Computed values

crystal, symmetry, case, functional, remark, result
AlIn2Sb3, Imm2, "(010) slab, 13.5 Å thick film", GGA-PBEsol, -, valence band maximum below the vacuum level 4.61 eV
Al2BiLaO6, R3, -, SOGGA11-X, -, calculated largest gap near EF 6.574 eV; calculated electronic gap between occupied and empty levels 6.574 eV
Ir14PtAl3, Cmmm, middle pair, r²SCAN, -, lattice parameter along the a axis 11.53 Å; lattice parameter b 11.61 Å; unit-cell parameter c 7.630 Å; d_min(Pt–Pt) 3.815 Å
Ga6InP4As3, Cm, "neutral vacancy on the arsenic sublattice (site 3 of 3), simulation box of 42 atoms", N12, doubtful, net spin magnetisation per cell 0.498 μB; highest spin magnetic moment among all atomic sites 0.059 μB